DFT results

ScAlN$_2$ [#115], ε$_{biax}$ = +2% in the (110) plane by AM05 => mean atomic volume 12.4 Å³ per atom
ZnCdSn$_2$P$_3$As [#1] by HISS => calculated VBM–CBM gap 1.48 eV
beta-cristobalite silicon dioxide [#122] by HSE06 (remark: doubtful: it includes the strain energy of another functional's geometry) => E$_f$ -2.98 eV per atom; vs observed: SiO2 (cristobalite): formation enthalpy -909.5 kJ/mol (298 K)
CdSiBr6 [R-3] by optB88-vdW => mean atomic volume 27.1 Å³ per atom